DFT results

| compound | symmetry | system | method | result |
|---|---|---|---|---|
| KRb₄CuO₂Se | P4/mmm, no. 123 | - | DFT (r2SCAN) | theoretical smallest direct gap 1.211 eV |
| Zr2Pd2LiAg | Amm2 | - | DFT (LDA) | density of states within about 0.4 eV of the Fermi level 0.582 states/eV per atom |
| PdSnF₆ | R-3, no. 148 | (0001) biaxial strain, ε = +1.5% | DFT (r2SCAN) | lowest optical phonon at the zone centre (negative if imaginary) -38.82 cm⁻¹ |
| Ti₂MoNi | P4/mmm, no. 123 | - | DFT (r2SCAN) | lowest optical phonon at the zone centre (negative if imaginary) 110.2 cm⁻¹ |